First-principles data

Formula  System  Method  Remark  Result
hydroxylated (101) surface of α-cristobalite SiO₂, 4.9 OH nm⁻², all single silanols  reaction O-H* + SiMe3Cl + NMe3 → O-SiMe3* + NMe3·HCl (first ligand exchange), 1.63 nm² supercell  HSE06-D3(BJ)//r²SCAN+rVV10  r2SCAN+rVV10 missed its lab check on barriers; a lower path may exist; the relay never takes the proton  forward reaction barrier from the adsorbed state 1.21 eV; apparent activation energy (TS relative to the separated reactants) -0.35 eV; activation energy of the reverse reaction starting from the adsorbed products 1.14 eV
bare Co(0001) surface  reaction HfCp(OMe)3 → C8H13HfO3* + H* (by C-H scission; HfCp(OMe)3 = (cyclopentadienyl)trimethoxohafnium), surface cell area 0.84 nm²  rev-vdW-DF2//r²SCAN+rVV10  r2SCAN+rVV10 missed its lab check on barriers; crowded by its periodic images  transition-state energy relative to the adsorbed state 0.61 eV; apparent barrier (transition state vs. separated reactants) -0.91 eV
clean GaN(0001) with a 2×2 Ga-adatom reconstruction  reaction NH3(g) → NH2* + H* (dissociative adsorption; NH2 goes to the Ga rest atom and H to the Ga adatom) at an adatom and the nearest rest atom (bare Ga and bare Ga), 1.05 nm² supercell  HSE06-D3(BJ)//r²SCAN+rVV10  r2SCAN+rVV10 missed its lab check on barriers  forward reaction barrier from the adsorbed state 1.32 eV; apparent activation energy (TS relative to the separated reactants) -0.55 eV; activation energy for the back reaction 0.80 eV
hydrogen-passivated Si(100)-2×1 surface with one H bonded to each dimer Si atom  reaction Si-H* + AlMe2Cl → Si-AlMeCl* + CH4 (ligand exchange on a hydrogen-ended surface), cell area 1.18 nm²  r²SCAN+rVV10  not checked against measurements  barrier height ΔE‡ referenced to the adsorbed reactant state 1.09 eV; ΔE‡ relative to separated reactants 0.51 eV; Ea,rev (from adsorbed products) 1.34 eV; overall activation energy (maximum energy increase from any state to any later state, including desorption) 1.09 eV
Si₀.₅Ge₀.₅(100)-(2×1) surface, each dimer atom capped by one H  etch step (*Si)2(*SiH)GeH + HF(g) → (*Si)(*SiH)GeHF + *SiH (HF breaking the Ge-Si back bond), site with one Ge atom initially bonded to one H (1.54 Å) and three Si (2.40, 2.41, 2.44 Å), 1.22 nm² surface cell  r²SCAN+rVV10  this method missed its lab check on barriers; a lower path may exist; one random arrangement of the alloy  intrinsic barrier from the adsorbed state 1.84 eV; energy of the transition state relative to the isolated reactants 1.61 eV; energy barrier for the back reaction 1.35 eV; overall energy barrier (largest energy rise from any state to any later state) 1.84 eV
bare Mo(110) surface  reaction Mo(NtBu)2(NMe2)2 → Mo(NtBu)2(NMe2)* + NMe2* (Mo(NtBu)2(NMe2)2 = bis(tert-butylimido)bis(dimethylamido)molybdenum) at a full inhibitor layer of 3-hexyne (bound by hexyne → C6H9* + ½ H2; 3.3 per nm²), surface cell area 1.54 nm²  rev-vdW-DF2//r²SCAN+rVV10  not checked against measurements; from a constrained structure, not a true saddle; its electronic state is in doubt  transition-state energy relative to the adsorbed state 4.04 eV
β-Si₃N₄(0001) surface with 6.0 NH₂/nm² and 6.0 NH/nm²  reaction N-H* + BCl3 → N-BCl2* + HCl (first ligand exchange), 1.50 nm² supercell  RPBE//r²SCAN+rVV10  r2SCAN+rVV10 missed its lab check on barriers; the saddle may be that of another motion  forward reaction barrier from the adsorbed state 0.73 eV; apparent activation energy (TS relative to the separated reactants) 0.15 eV; activation energy of the reverse reaction starting from the adsorbed products 0.22 eV
uncovered amorphous HfO₂ surface  etch step (*Br)2(*O)2HfBr2 → the surface without it + HfBr4(g) (HfBr4 leaving; once the site has reacted with 4 HBr), 1.19 nm² supercell  r²SCAN+rVV10  not checked against measurements; a lower path may exist; it's only for a move to another site; one patch of a glass that a learned potential made; the saddle may be that of another motion  forward barrier measured from an intermediate 0.64 eV; reverse activation barrier relative to an intermediate 0.89 eV
fluorinated bixbyite In₂O₃(111) with 3.4 F/nm²  ligand transfer F* + Si(CH3)4 → CH3* + SiF(CH3)3, which hands CH3 to a top In atom (originally bonded to 3 O and 3 F), 1.78 nm² supercell  HSE06-D3(BJ)//r²SCAN+rVV10  r2SCAN+rVV10 missed its lab check on barriers  intrinsic barrier from the adsorbed state 1.64 eV; energy of the transition state relative to the isolated reactants 1.18 eV; Ea,rev (from the adsorbed products) 1.58 eV; overall energy barrier, desorption included (largest energy rise from any state to any later state) 1.64 eV
amorphous Al₂O₃ film surface with an areal OH density of 7.2/nm²  reaction O-H* + butanal → O-(butanal·H)*, surface cell area 1.11 nm²  optB88-vdW//r²SCAN+rVV10  r2SCAN+rVV10 missed its lab check on barriers; includes a surface proton's move; one patch of a glass that a learned potential made; other bonds change too; the slab has a lower form  transition-state energy relative to the adsorbed state 1.05 eV
Ge(111), with one H on each top Ge atom  reaction Ge-H* + HfCl4 → Ge-HfCl3* + HCl (ligand exchange on a hydrogen-ended surface), 1.25 nm² cell  ωB97M-V//r²SCAN+rVV10  not checked against measurements  forward reaction barrier from the adsorbed state 1.96 eV; apparent activation energy (TS relative to the separated reactants) 1.47 eV; activation energy of the reverse reaction starting from the adsorbed products 0.41 eV; overall activation energy, largest rise from any state to a later one, with desorption included 1.96 eV